{"formula": "stannite-type Cu2CdGeTe4", "case": "uniaxial strain ∥ [001]: -0.8%", "xc": "GGA-PBEsol", "strain-induced change in total energy [meV/atom]": 0.202, "uniaxial tensile stress (negative in compression) [GPa]": -0.287}
{"formula": "Zr3PdPtNiAl3", "sg": "P-6, no. 174", "xc": "SCAN+rVV10", "density of states N(E) averaged over approximately E_F ± 0.2 eV [states/eV per atom]": 0.354}